rev-vdW-DF2 gives PdHfSe$_4$ (P2/m, #10) (+3% biaxial strain parallel to (100), zero out-of-plane strain) (remark: doubtful) a density of states within about 0.2 eV of the Fermi level of 0.253 states/eV per atom. PBE gives ordered AlP$_{0.25}$As$_{0.75}$ (Pmm2, #25) (under biaxial strain of -1.6% in the (001) plane) a mean electron mass of 0.37 electron masses. PBEsol predicts that GaAuScY (P4$_2$/mmc, #131) has a density of 8.086 g/cm³ and a mean distance to the nearest neighbour of 2.990 Å. SevenNet-l3i5+D3(BJ) (machine-learned potential) gives Al$_3$NP$_2$ (P3m1, #156) (under biaxial strain of -3% in the (0001) plane) a lowest optical phonon at the zone centre (negative if imaginary) of 60.39 cm⁻¹.